{"compound": "freestanding (001)-oriented ZrO₂ thin film 6 cation layers thick, cut from the ferroelectric orthorhombic Pca2_1 phase", "system": "ε_biaxial = +1.5%, bare slab, polar axis ∥ [001], +/− faces defined by as-cut P", "method": "r²SCAN+rVV10", "remark": "not checked against measurements; the film left that phase as it relaxed, and what it became depends on the search", "mean cation–O bond length for 3-coordinate O on the positively polarized surface [Å]": 2.06, "mean Bader charge qB of μ_3-O at the surface on the positive side of the polarization [e]": -1.29}
{"compound": "freestanding (001)-oriented Hf₀.₅Zr₀.₅O₂ thin film 6 cation layers thick, cut from the ferroelectric orthorhombic Pca2_1 phase", "system": "alternating hafnium and zirconium planes, polar c axis, 3 H₂O taken up for every 26 Å² of each face, faces designated by the polarization as cut", "method": "r²SCAN+rVV10", "remark": "not checked against measurements; the film left that phase as it relaxed, and what it became depends on the search", "average metal–oxygen bond distance for O bonded to 3 cations at the negatively poled surface [Å]": 2.08, "mean net atomic charge from Bader analysis for oxygen bonded to 3 cations on the face at the negative end of the polarisation [e]": -1.30}
{"compound": "(0001)-cut slab of B4 (wurtzite, P63mc) GaN with 6 cationic layers and vacuum on both sides", "system": "2×2 in-plane supercell, A = 35 Å², 3 OH⁻ added to the positive termination and an equal number of H⁺ to the negative one", "method": "r²SCAN+rVV10", "remark": "not checked against measurements", "mean cation–O bond length for 3-coordinate O on the positively polarized surface [Å]": 1.99, "mean Bader charge qB of μ_3-O at the surface on the positive side of the polarization [e]": -1.30, "mean cation–O bond length for 4-coordinate O on the positively polarized surface [Å]": 2.06, "mean Bader charge qB of μ_4-O at the surface on the positive side of the polarization [e]": -1.32}
{"compound": "freestanding (010)-oriented film of θ-phase Al₂O₃ (C2/m, 10 cation layers thick)", "system": "H₂O adsorbed on both surfaces at 6 per 64 Å² each, indexed to lattice parameters 11.8, 2.9 and 5.6 Å", "method": "r²SCAN+rVV10", "remark": "not checked against measurements", "avg. bond length of surface O (CN = 3) [Å]": 1.81, "⟨q_Bader⟩ of surface O_3c [e]": -1.65, "avg. M–OH bond length (surface OH, bound to 1 cation) [Å]": 1.84, "mean net Bader charge of OH attached to 1 cation at the surface [e]": -0.81, "mean d(M–OH) for surface OH bonded to 2 cations [Å]": 1.83, "mean net Bader charge of OH bridging 2 cations at the surface [e]": -0.86}